Simulation summary

Crystal; Symmetry; Theory; Result
Mg3B6C8; C2221, orthorhombic; hybrid DFT (HSE06); calculated minimum direct energy gap 1.19 eV
Lu3O4; C2/m, monoclinic; DFT (r2SCAN); calculated minimum direct energy gap 1.85 eV
FePtInO5; Pbam, orthorhombic; r2SCAN+U; calculated minimum direct energy gap 1.60 eV
Al2(P2O6)(O2); P-1; hybrid DFT (HSE06); calculated minimum direct energy gap 5.60 eV
MgMo2O4; I-4m2, tetragonal; hybrid DFT (HSE06); calculated minimum direct energy gap 2.12 eV
Mg3TaO5; C2/m; DFT (r2SCAN); calculated minimum direct energy gap 0.58 eV
Li2FeF4; Pbam, orthorhombic; r2SCANh; "calculated minimum direct energy gap 2.87 eV; ρ 3.27 g/cc; energy relative to the most stable decomposition products 33 meV/atom"
CrO(SO4); C2/c, monoclinic; r2SCAN+U; calculated minimum direct energy gap 0.07 eV
Hg3As4O12Br2; P-1, triclinic; hybrid DFT (HSE06); calculated minimum direct energy gap 2.69 eV
KBa2BiFe4O10; P63mc, hexagonal; hybrid DFT (HSE06); calculated minimum direct energy gap 3.73 eV
Mg2MoO5; P-1, triclinic; r2SCAN+U; calculated minimum direct energy gap 3.13 eV
Au2(O2)F6; C2/m, monoclinic; r2SCAN+rVV10; calculated minimum direct energy gap 0.78 eV
Ra2ThO4; Pbca; hybrid DFT (HSE06); "calculated minimum direct energy gap 4.06 eV; ρ 8.51 g/cc; energy relative to the most stable decomposition products -5 meV/atom"
Cs9MgAs8Cl7; P-42m, tetragonal; hybrid DFT (HSE06); "calculated minimum direct energy gap 1.86 eV; calculated E_g^SOC 1.85 eV"
GaRuO4; I41md; hybrid DFT (HSE06); calculated minimum direct energy gap 1.48 eV
strontium hexafluorosilicate; P42/mcm, tetragonal; DFT (r2SCAN); calculated minimum direct energy gap 8.33 eV
CsGaTe2; P63mc; r2SCANh; "calculated minimum direct energy gap 1.77 eV; calculated E_g^SOC 1.51 eV; ρ 4.38 g/cc; energy relative to the most stable decomposition products 129 meV/atom"
NaYVO4; P-421m, tetragonal; r2SCAN+U; calculated minimum direct energy gap 1.65 eV
NiFeHfO5; Pc, monoclinic; r2SCAN+U; calculated minimum direct energy gap 0.29 eV
Li3NbO3; Pmn21, orthorhombic; DFT (r2SCAN); calculated minimum direct energy gap 1.53 eV
Y8MnFe4Sc3O24; Cc, monoclinic; hybrid DFT (HSE06); "calculated minimum direct energy gap 2.85 eV; calculated E_g^SOC 2.81 eV"
LaRuF7; P212121, orthorhombic; r2SCAN+rVV10; calculated minimum direct energy gap 0.76 eV
Mo2Si2O7; C2/m, monoclinic; r2SCANh; "calculated minimum direct energy gap 3.33 eV; ρ 4.68 g/cc; energy relative to the most stable decomposition products 99 meV/atom"
Cu5GaO3S; P21/c, monoclinic; r2SCAN+rVV10; calculated minimum direct energy gap 0.40 eV